| Crystal | Space group | System | Functional | Remark | Formation energy [eV] |
|---|---|---|---|---|---|
| CuPt-ordered Ga2PAs | R3m | neutral Ga-on-As antisite, 28-atom cell, from the pure elements | DFT-r2SCAN | doubtful: it includes the strain energy of another functional's geometry | 2.56 |
| C3Ge2Si3Sn2 | #8 | neutral Sn vacancy defect (Vac_Sn) (4-fold site), vs. pure elements, 30 atoms/cell | DFT-PBE | doubtful: it includes the strain energy of another functional's geometry | 5.01 |
| zinc-blende GaSb | F-43m | neutral Sb vacancy, 32-atom cell, Sb-rich | DFT-r2SCAN | doubtful | 3.62 |
| AlGa2InP4 | #115 | neutral Al on the In site (Al_In), vs. pure elements, 32 atoms/cell | DFT (LDA) | doubtful: it includes the strain energy of another functional's geometry | -0.83 |
| Mo2ReS8V | #25 | neutral Mo on the S site (Mo_S) (next to 2 Mo and 1 Re), vs. pure elements, 24 atoms/cell | PET-OMat-S (machine-learned potential) | doubtful: it includes the strain energy of another functional's geometry | 2.68 |
| Ti3CN2 | P-3m1 | neutral Ti vacancy (next to 3 C and 3 N), 24-atom cell, from the pure elements | DFT-PBE | - | 5.29 |
| CdSe2Zn | #115 | neutral Cd vacancy defect (Vac_Cd), vs. pure elements, 32 atoms/cell | SevenNet-0+D3(BJ) (machine-learned potential) | - | 2.22 |
| GeO4Si | #20 | neutral O vacancy defect (Vac_O) (site 2 of 2), vs. pure elements, 24 atoms/cell | SevenNet-0 (machine-learned potential) | - | 4.25 |
| Hf2S3Se3Zr | #156 | neutral Hf on the Zr site (Hf_Zr), vs. pure elements, 36 atoms/cell | PET-MAD-S 1.6+D3(BJ) (machine-learned potential) | - | 0.01 |
| face-centered cubic ruthenium metal | - | neutral monovacancy (Vac_Ru), vs. pure elements, 27 atoms/cell | GFN1-xTB (tight binding) | - | 0.67 |
| ClCs2F | #166 | neutral F vacancy defect (Vac_F), biaxially strained by -1.2% in the (0001) plane (ordered-cell indices), supercell of 28 atoms, chemical potentials of the pure elements | DFT-PBEsol | - | 5.84 |
| Ge2Si3 | #160 | neutral Li interstitial (Li_i), Si-rich case, periodic cell with 40 atoms | SevenNet-l3i5 (machine-learned potential) | - | -0.11 |
| Hf4CN3 | Pm-3m | neutral N-on-C antisite, 32-atom cell, from the pure elements | DFT-r2SCAN | - | -1.32 |
| disilicon dinitride oxide (Si2N2O) | #36 | neutral Cu interstitial (Cu_i), vs. pure elements, 30 atoms/cell | PBE+D3 | doubtful: it includes the strain energy of another functional's geometry | 4.20 |
| AlMo2N6W3 | #8 | neutral N vacancy defect (Vac_N) (next to 1 Al, 1 Mo and 4 W), vs. pure elements, 36 atoms/cell | DFT-PBE | - | 1.84 |
| AlN4Sc3 | #65 | neutral Al vacancy defect (Vac_Al), vs. pure elements, 32 atoms/cell | AM05 | doubtful: it includes the strain energy of another functional's geometry | 7.56 |